First-principles data

DFT (r2SCAN) predicts that InRu2Y3 (space group P4/mmm, tetragonal) (biaxially strained by -1% in the (110) plane) has a softest optical mode frequency at q = 0 (negative if unstable) of 64.45 cm^-1. PET-OMAD-S (machine-learned potential) gives Al2GaInP4 (space group P-42m, tetragonal) (uniaxial [001] strain of +2.4%) a softest optical mode frequency at q = 0 (negative if unstable) of 68.38 cm^-1. DFT-PBEsol predicts that MoHfTa2P4 (space group Pmm2, orthorhombic) has a softest optical mode frequency at q = 0 (negative if unstable) of 98.66 cm^-1. rVV10 gives ZrV2S3Se3 (space group P3m1) a softest optical mode frequency at q = 0 (negative if unstable) of -90.54 cm^-1.